Simulation summary

Within MACE-MPA-0 (machine-learned potential), ordered GaAs0.5Sb0.5 (space group No. 156) (uniaxial strain ε = +2.4% along [11-20]) is found to have a volume of 27.1 Å³/atom.
Within HSE06 hybrid DFT, Zn4Sn3GeN8 (space group No. 1) (under 10 GPa pressure) is found to have a longest distance from Ge to its first shell of neighbours of 1.856 Å and a change in volume of -5.431 %.
FeCo4 (space group R-3m) (on the lattice of IrCo4) was studied in r2SCAN meta-GGA, where its theoretical band gap equals 0.00 eV.
Sc8In (space group No. 139) was studied in GGA-PBEsol, where its elastic constant C33 equals 81.34 GPa, its elastic constant C44 equals 41.10 GPa, its Poisson's ratio (Hill average) equals 0.296, its longitudinal speed of sound in a polycrystal equals 5.070 km/s, its transverse speed of sound in a polycrystal equals 2.727 km/s and its elastic Debye temperature equals 317.9 K.
Hf2ZrNbN4 (space group No. 187) was studied in r2SCAN meta-GGA, where its density equals 10.81 g/cm³, its mean distance to the nearest neighbour equals 2.238 Å, its lattice constant a equals 3.106 Å, its lattice constant c equals 10.98 Å and its mean distance from the Nb site to its 6 nearest neighbours equals 2.231 Å.
Bi2N (space group No. 166) was studied in DFT-LDA, where its density of states within about 0.2 eV of the Fermi level equals 0.526 states/eV per atom.
Within PET-OMAD-S+D3(BJ) (machine-learned potential), Ba3Mg2As4 (space group No. 12) (under 1.5 GPa pressure) is found to have a volume of 26.6 Å³/atom.
TaWMo2As4 (space group No. 38) was studied in GGA-PBEsol, where its lowest optical phonon at the zone centre (negative if imaginary) equals 79.94 cm⁻¹, its electron-phonon coupling constant λ equals 0.268 and its electrons' mean free path at 300 K equals 8.361 nm.
Mg4ZnHgO6 (space group No. 12) was studied in sX-LDA (remark: doubtful: it includes the strain energy of another functional's geometry), where its energy of mixing from Mg5HgO6 and Zn5HgO6 in the C2/m structure equals -0.148 meV/atom.
Within PBEsol+SOC, YVOSe2 (space group C2/m) is found to have a net magnetic moment of 0.40 μB/atom.
Within HSE06 hybrid DFT, Cd4Zn2SeS3Te2 (space group No. 5) is found to have a mean distance from S to its 4 nearest neighbours of 2.519 Å and a mean distance from Se to its 4 nearest neighbours of 2.653 Å.
Within DFT-LDA, rock-salt indium phosphide (space group No. 225) is found to have a density of states within about 0.2 eV of the Fermi level of 0.516 states/eV per atom and a mean Fermi velocity of 7.879 10⁵ m/s.
Within PET-OMAD-S (machine-learned potential), PtAg3 (space group No. 221) is found to have a volume of 16.1 Å³/atom.
Within r²SCAN+SOC, Ti2Ru3Al (space group P4/mmm) (+2.4% biaxial strain in the (001) plane) is found to have a density of states within about 0.2 eV of the Fermi level of 0.446 states/eV per atom, an energy relative to the unstrained cell of 22.41 meV/atom and a mean in-plane stress, positive in tension of 10.28 GPa.
Within r2SCAN meta-GGA, CoCN2 (space group P63/mmc) (-3% biaxial strain in the (0001) plane) is found to have a strain normal to the (0001) plane of 1.458 %.
Within r²SCAN+SOC, Co2PdSn4 (space group No. 166) (under biaxial strain of +2.25% in the (0001) plane) is found to have a density of states within about 0.2 eV of the Fermi level of 0.642 states/eV per atom, an energy relative to the unstrained cell of 10.76 meV/atom and a mean in-plane stress, positive in tension of 3.980 GPa.